Computed values

formula	space group	functional	result
Ni1 O24 P6 Sb2 Ti3	#146	r2SCAN+U shifted to the HSE06 gap	long-wavelength refractive index 1.82; electronic dielectric constant 3.30; 589 nm refractive index 1.39; birefringence in the long-wavelength limit 0.036; birefringence at 589 nm 0.607; E_onset (direct absorption, α = 1/μm) 1.89 eV
K2 O21 S6 Sn1	#147	r2SCAN shifted to the HSE06 gap	long-wavelength refractive index 1.55; electronic dielectric constant 2.42; 589 nm refractive index 1.57; birefringence in the long-wavelength limit 0.011; birefringence at 589 nm 0.011; V-number 67